We ran DFT (PBEsol) on Ca4Au3Zn (Pmm2) and found that its cell volume per atom is 24.7 Å³/atom.